First-principles data

compound, space group, system, theory, result
CoPdRuW, #47, -, DFT-PBEsol, density of states within about 0.2 eV of the Fermi level 0.625 states/eV per atom; mean Fermi velocity 3.371 10⁵ m/s; spin polarisation near the Fermi level -10.98 %; shear modulus (Hill average) 156.6 GPa; Young's modulus (Hill average) 398.6 GPa; largest spin moment on one atom 0.700 μB
WNb2Si2, P4/mbm, -, DFT-HSE06, density of states within about 0.2 eV of the Fermi level 0.422 states/eV per atom
MgPt6Sn, #123, on the lattice of MgPt6Al, HSE03+SOC, density of states within about 0.2 eV of the Fermi level 0.528 states/eV per atom
rock-salt TiN, Fm-3m, -2.4% biaxial strain in the (111) plane, HISS, "density of states within about 0.2 eV of the Fermi level 0.294 states/eV per atom; mean Fermi velocity 9.872 10⁵ m/s; energy relative to the unstrained cell 23.45 meV/atom; mean in-plane stress, positive in tension -17.32 GPa"